single In adatom on clean InP(110)
functional: r2SCAN+rVV10
shortest distance to an P atom at the most stable adsorption site: 2.98 Å
adsorption height at the most stable site, measured from the clean surface's topmost atom: 1.36 Å
Bader charge at the most stable site: 0.42 e
size of the adatom's Hirshfeld spin moment at its lowest-energy binding site: 0.37 Bohr magnetons